Within HSE06, the oxygen vacancy in monoclinic HfO2 (space group #14) (on O bonded to 3 Hf at 2.08 Å on average, magnetization 1 μB per cell at charge +1 and 0 μB per cell at charge 0, not the lowest-energy form at charge 0) (remark: such values missed their lab check) is found to have a relaxation energy (charge +1, from the geometry of charge 0) of 1.08 eV, a Huang Rhys factor (charge +1, from the geometry of charge 0) of 36, an effective phonon energy (charge +1, along the +1/0 configuration coordinate) of 24 meV, a relaxation energy (charge 0, from the geometry of charge +1) of 1.00 eV, a Huang Rhys factor (charge 0, from the geometry of charge +1) of 35 and an effective phonon energy (charge 0, along the +1/0 configuration coordinate) of 23 meV.